At the DFT-LDA level, a Sn atom occupying a Si lattice site in Cu2HgSiS4 [Pmn2_1, no. 31] (substitution level 1/4) (remark: doubtful: it includes the strain energy of another functional's geometry) shows a substitution energy of 1.25 eV.

At the hybrid DFT (HSE06) level, Na substituting for Zr in HfZrB4 [P6/mmm] (1 in 4) shows a substitution energy of 5.01 eV.

According to SG4, an In atom occupying a Sn lattice site in Cu3Sn2Bi [P6_3/mmc, no. 194] (substitution level 1/12) (remark: doubtful: it includes the strain energy of another functional's geometry) has a substitution energy of 0.23 eV.

At the r2SCAN+rVV10 level, a Cu atom occupying a Co lattice site (next to 1 Fe, 4 Sb and 3 Sc) in ScFeCo2Sb2 [Pmn2_1, no. 31] (substitution level 1/8) (remark: doubtful: it includes the strain energy of another functional's geometry) shows a substitution energy of -0.11 eV.

At the DFT (r2SCAN) level, an Al atom occupying a Mg lattice site in BaMgSiS4 [P2_1/m, no. 11] (substitution level 1/4) shows a substitution energy of 2.55 eV.

According to hybrid DFT (HSE06), a Pt atom occupying a Nb lattice site in anti-NiAs-type NbN (substitution level 1/18) has a substitution energy of 5.61 eV.

At the DFT-LDA level, S substituting for Se (3-fold site) in a sheet of HfSe3 (1 in 48) (remark: doubtful: it includes the strain energy of another functional's geometry) shows a substitution energy of -0.52 eV.

At the hybrid DFT (HSE06) level, a Fe atom occupying a Li lattice site in LiNbO3-type LiTaO3 (substitution level 1/8) (remark: doubtful: it includes the strain energy of another functional's geometry) shows a substitution energy of 3.62 eV.